First-principles data

Crystal  Symmetry  System  Method  Remark  Isotropic ⁷Li hyperfine coupling a [MHz]  Axial ⁷Li hyperfine coupling b (A∥ = a + 2b) [MHz]  Quadrupole coupling eQVzz/h of ⁷Li [MHz]  Net spin on the atom (in its Voronoi cell) [electrons]
wurtzite AlN  P63mc  Li on Al's site next to interstitial H, charge +1, spin 1, about Cs symmetry, nucleus: Li with 4 N at 1.90 to 2.16 Å, 1 H at 1.91 Å and 3 Al at 2.50 to 2.54 Å, part of the defect, 2.03 Å from the atom with the most spin  PBEsol on HSE06 geometries  the ground state is unsure  -1.76  1.65  0.20  0.066